First-principles data

We ran rev-vdW-DF2 with HSE06 band edges on K on Zr's site in PbZrO3 (space group Pbam) (with the pure elements as reservoirs) (remark: not converged with the cell's size; not checked against measurements) and found that its E_form (E_F at midgap) is 7.01 eV and its equilibrium charge state for a mid-gap Fermi level is -3 e. When a Cl atom (bonded to 2 Zn of the surface) of reacted HCl (split into Cl (on Zn) and H (on O)) on fluorinated wurtzite-phase ZnO(10-10) carrying 11.9 F/nm² (coverage 0.75 per nm²) is calculated with r2SCAN on r2SCAN+rVV10 geometries (remark: the surface is metastable, as it has a lower form; other products may be lower), the ground-state Bader charge of Cl is -0.58 e, the atoms-in-molecules (AIM) charge on Cl with the core vacancy present and its charge counted is 0.09 e and the change in adsorbate Bader electron population from the ground state to the core-hole state (overestimates electron transfer) is 0.33. We ran HSE06 on r2SCAN geometries on Si-site Ga at a perfect (undissociated) screw dislocation in silicon carbide (space group F-43m, #216) (Burgers vector 1/2⟨110⟩, line along ⟨110⟩, core structure: glide set, reconstructed with a double period, one defect per 12.3 Å of line) (remark: the same calculation in r2SCAN missed its lab check in Si) and found that its defect–dislocation binding energy at E_F = E_V + 0.49 eV, positive for attraction is 1.77 eV and its defect–dislocation binding energy at E_F = E_V + 2.23 eV, positive for attraction is 0.58 eV. We ran DD-PBE0 on HSE06 geometries on the Al-W pair (Al_Zr–W_Hf) in HZO (space group Pc, #7) (polar orthorhombic phase, Hf and Zr in alternate (001) planes, charge -1, spin 1, about C1 symmetry, nucleus: Hf with 7 O at 2.05 to 2.24 Å, 3.46 Å from the atom with the most spin) and found that its spin density integrated over the atom's Voronoi cell is 0.003 electrons. When P diffusion along the Σ3 (111)[1-10] symmetric tilt grain boundary in bcc Mo is calculated with r²SCAN (remark: this method missed its lab check), the ΔE for moving the solute from its most stable bulk Mo site to the segregation site (negative = downhill) is -1.82 eV. When 1.56 at.% V-substituted Ge (Fd-3m, impurity density 6.8×10²⁰ cm⁻³) (periodic array of neutral dopants, at the undoped r2SCAN lattice, no spin-orbit coupling, conduction band edge taken at L) is calculated with HSE06 on r2SCAN geometries (remark: not checked against measurements), the mean energy of the second-lowest majority-spin V d level in the conduction band above the valence band edge is 1.17 eV, the second-lowest majority-spin V d conduction-band level bottom above the VBM is 1.17 eV, the E_top of the second-lowest majority-spin V d conduction-band level − E_VBM is 1.17 eV, the filling fraction of the second-lowest V d level in the conduction band for the majority spin is 0.0 % and the share on V of the second-lowest majority-spin V d level in the conduction band is 28 %. We ran PBEsol at r2SCAN's lattice on a vacancy of Se next to interstitial H in zinc-blende ZnSe (space group F-43m) (charge -1, C2v symmetry, local vibrational mode: the highest of 3, an asymmetric Zn-H-Zn stretch) (remark: the cell may be too small; rough, as the stretch pulls hard on its neighbours) and found that its harmonic vibrational frequency (64-site supercell, single k-point) is 1362 cm⁻¹. When the gas-phase dissociative ionization of the LaCl3–pyridine complex to the pyridine radical cation, neutral LaCl3 and 2 electrons (py: pyridine) is calculated with PBE0-D3(BJ)//ωB97X-D3(BJ) (remark: not checked against measurements), the thermodynamic threshold (T = 0 K) is 10.32 eV. When gaseous Sb(SMe)2 (name: bis(methanethiolato)antimony) is calculated with ωB97M-V//ωB97X-D3(BJ) (remark: not checked against measurements), the IP_ad is 6.85 eV. When the dangling orbital on arsenic coordinated by two Ga and one Al in the vicinity of the interface that Al2O3 forms with the As-terminated (001) surface of GaAs (1.0 Å into the GaAs from interface 2, the lower As-terminated (001) face of GaAs against Al2O3, total charge 0, reaction: As-H + H′2 → As-H′ + HH′) is calculated with HISS (remark: one path at one site in one model; not checked against measurements), the energy difference between final and initial states, E_f − E_i is -0.19 eV. When the recoil ejection of N from the surface of rearranged amorphous Si3N4 with NH2 and NH groups (kick along the outward normal to the N atom, which has 3 N-Si bonds to the surface and lies 2.80 Å below the highest atom, 1.16 nm² cell at 0 K, one trajectory after a recoil of 11.79 eV) is calculated with r2SCAN molecular dynamics (remark: a learned potential made the glass), the restoring force on N at 74.35 fs is 0.06 eV/Å. We ran r2SCAN-D4/SMD//B3LYP-D4 with 12 explicit outer waters on the loss of H⁺ and H2O from the neutral complex [FeCl2(H2O)4] to form [FeCl2(OH)(H2O)2]⁻ in water (remark: the same calculation in ωB97M-V/SMD missed its lab check; the method's mean absolute error on like measurements is 2.6 log units) and found that its negative base-10 logarithm of the acid dissociation constant at 25 °C is 7.5. When W replacing Al in aluminum nitride (net spin 2 μB at charge +1 and 3 μB at charge 0) is calculated with DD-r2SCAN (remark: the spin is unsure; such values missed their lab check), the vertical PL energy, conduction band electron captured by the defect at q = +1 is 1.27 eV, the vertical photoionisation energy for electron release from charge state 0 is 3.33 eV, the vertical emission energy for radiative hole capture at charge state 0 is 3.32 eV and the vertical photoionization energy for hole emission from charge state +1 is 5.38 eV. When one triplet O2 molecule in amorphous TiO2 (at one cell's bottleneck, in a ring of 5 Ti and 5 O atoms, centred 1.63 Å from the nearest atom of the undisturbed glass, closest contact O to O 2.26 Å) is calculated with rev-vdW-DF2 on r2SCAN+rVV10 geometries (remark: not checked against measurements; a learned potential made the glass; bonds of the glass change; the search can miss sites where the gas takes an electron or reacts), the E_a for permeation (highest transition state on the easiest route through the glass vs. the free gas) is 2.56 eV and the migration barrier from the lowest-energy site to the highest saddle point on the most favorable path through the glass is 2.34 eV. When gaseous Al(vinyl)3 (name: trivinylaluminium) is calculated with binary-encounter-Bethe (BEB) theory on G0W0 levels//ωB97X-D3(BJ) (remark: not checked against measurements), the electron energy at which the ionization cross section peaks is 68 eV. We ran optB88-vdW//rev-vdW-DF2 on CH3O adsorbed on Ir(111) precovered with 2.5 Me-amd per nm² (1.61 nm² cell, Me-amd: N,N'-dimethylacetamidinate) (remark: the same calculation in rev-vdW-DF2 missed its lab check on clean surfaces; the clean surface's cell may differ in width) and found that its ΔΔE_ads vs. clean surface (positive = weaker binding) is -0.10 eV.